Computed values

formula, space group, case, theory, remark, result
a 5-atom Pd cluster on monolayer MoTe2, -, "lowest form found, unreacted with the surface", rev-vdW-DF2, the same calculation in r2SCAN+rVV10 missed its lab check, binding energy per atom against isolated adatoms (positive if bound) 0.22 eV; energy per atom relative to the bulk metal 1.28 eV; binding energy per atom against free atoms (positive if bound) 2.74 eV
quartz (silicon dioxide), #154, "S_{O}-B_{Si} complex, charge 0, spin 1/2, about C1 symmetry, nucleus: O with 2 Si at 1.61 Å, 3.19 Å from the atom with the most spin", HSE06 hybrid DFT, -, principal ¹⁷O hyperfine value (smallest in size) -4.33 MHz; principal ¹⁷O hyperfine value (middle in size) -4.35 MHz; principal ¹⁷O hyperfine value (largest in size) -10.0 MHz; core-polarization part of the isotropic ¹⁷O hyperfine coupling 1.27 MHz